MnSnO3 (R3c) | hybrid DFT (HSE06) | maximum atom-resolved spin moment 4.121 μB